## Sc2Ge2O7 in Fd-3m
r2SCAN results
r2SCAN electronic dielectric constant: 4.40

## C6H4P4N2F8 in P-1, #2
r2SCAN results
r2SCAN electronic dielectric constant: 2.49

## BaIn4Se7 in Pmn21, #31
r2SCAN results
r2SCAN electronic dielectric constant: 5.95

## ordered Cd0.8Zn0.2S in I-4, #82
r2SCAN results
r2SCAN electronic dielectric constant: 5.50

## Cd3O5Si in P-43m, #215
r2SCAN results
r2SCAN electronic dielectric constant: 4.39

## Ag4Bi2O5 in Pnna
r2SCAN results
r2SCAN electronic dielectric constant: 6.41

## KPrS4Si in P21, #4
r2SCAN results
r2SCAN electronic dielectric constant: 4.28

## B2O6SrTi in R-3, #148
r2SCAN results
r2SCAN electronic dielectric constant: 3.72

## Au2SnSeS2 in Cmc21
r2SCAN results
r2SCAN electronic dielectric constant: 7.21

## Bi2ClLaO4 in P4/mmm, #123
r2SCAN results
r2SCAN electronic dielectric constant: 5.17

## Ho3CuGeS7 in P63
r2SCAN results
r2SCAN electronic dielectric constant: 7.10

## ordered Zr0.75Ti0.25O2 in I-42m, #121
r2SCAN results
r2SCAN electronic dielectric constant: 5.25

## Ga2O7Si2 in C2/c, #15
r2SCAN results
r2SCAN electronic dielectric constant: 2.99

## calcite-type BInO3 in R-3c, #167
r2SCAN results
r2SCAN electronic dielectric constant: 3.42

## YScO2(O2) in Cm
r2SCAN results
r2SCAN electronic dielectric constant: 4.20

## SiSeS in P21/c
r2SCAN results
r2SCAN electronic dielectric constant: 4.37

## Ag3PSe4 in Pmn21, #31
r2SCAN results
r2SCAN electronic dielectric constant: 8.44

## ordered Ba0.6Sr0.4Cl2 in R-3m, #166
r2SCAN results
r2SCAN electronic dielectric constant: 2.77

## Ga2O9Sc4 in P21/c, #14
r2SCAN results
r2SCAN electronic dielectric constant: 4.10

## Li6ZnO4 in P42/nmc
r2SCAN results
r2SCAN electronic dielectric constant: 2.97

## ScAlO3 in Pm-3m
r2SCAN results
r2SCAN electronic dielectric constant: 5.81

## P4Se5 in Pna21, #33
r2SCAN results
r2SCAN electronic dielectric constant: 6.40

## Cu2ZnSiTe2Se2 in P1
r2SCAN results
r2SCAN electronic dielectric constant: 9.72

## Rb2PbO2 in P-1
r2SCAN results
r2SCAN electronic dielectric constant: 3.56

## GeSe6Si2 in C2/c, #15
r2SCAN results
r2SCAN electronic dielectric constant: 6.45

## O12Y4Zr3 in P-1, #2
r2SCAN results
r2SCAN electronic dielectric constant: 4.21

## chalcopyrite AlCuSe2
r2SCAN results
r2SCAN electronic dielectric constant: 6.95
experimental value: electronic permittivity 6.3 (298 K, from refractive index squared)

## AgBSe2 in I-42d, #122
r2SCAN results
r2SCAN electronic dielectric constant: 8.13